Simulation summary

AgGaY (No. 12)
functional: r2SCAN
mean Y Bader volume: 16.5 Å^3
mean Ag Bader volume: 24.5 Å^3
mean Ga Bader volume: 22.0 Å^3

AuCuPt (No. 107)
functional: r2SCAN
mean Pt Bader volume: 17.0 Å^3
mean Cu Bader volume: 10.3 Å^3
mean Au Bader volume: 16.9 Å^3

HfTiF6 (R-3m)
functional: r2SCAN+U
mean Hf Bader volume: 9.8 Å^3
mean Ti Bader volume: 11.1 Å^3
mean F Bader volume: 16.9 Å^3

Bi₅La₉O₅ (No. 85)
functional: r2SCAN+rVV10
mean La Bader volume: 23.2 Å^3
mean Bi Bader volume: 47.9 Å^3
mean O Bader volume: 14.6 Å^3

Ac₄O₁₁Ti₄ (No. 6)
functional: r2SCAN+U
mean Ac Bader volume: 21.2 Å^3
mean Ti Bader volume: 9.7 Å^3
mean O Bader volume: 12.6 Å^3

Co₄LaP₄Y (No. 123)
functional: r2SCAN
mean La Bader volume: 20.7 Å^3
mean Y Bader volume: 13.7 Å^3
mean Co Bader volume: 11.4 Å^3
mean P Bader volume: 17.1 Å^3

AgGe₃Pt₄Y₂ (No. 115)
functional: r2SCAN
mean Y Bader volume: 15.3 Å^3
mean Pt Bader volume: 22.6 Å^3
mean Ag Bader volume: 17.7 Å^3
mean Ge Bader volume: 15.8 Å^3

AgSn₂Te₄ (No. 166)
functional: r2SCAN+rVV10
mean Ag Bader volume: 19.9 Å^3
mean Sn Bader volume: 22.2 Å^3
mean Te Bader volume: 35.5 Å^3

CaSc₄Zn₅ (No. 123)
functional: r2SCAN
mean Ca Bader volume: 14.8 Å^3
mean Sc Bader volume: 12.4 Å^3
mean Zn Bader volume: 26.0 Å^3

α-Al₄C₄Si
functional: r2SCAN
mean Al Bader volume: 4.3 Å^3
mean Si Bader volume: 5.1 Å^3
mean C Bader volume: 19.6 Å^3

C₁₅H₁₃ClN₂O₂ (No. 9)
functional: r2SCAN+rVV10
mean C Bader volume: 9.7 Å^3
mean H Bader volume: 6.1 Å^3
mean O Bader volume: 17.2 Å^3
mean N Bader volume: 13.8 Å^3
mean Cl Bader volume: 29.3 Å^3

BaAgS5 (C2/c)
functional: r2SCAN+rVV10
mean Ag Bader volume: 19.9 Å^3
mean Ba Bader volume: 26.4 Å^3
mean S Bader volume: 24.6 Å^3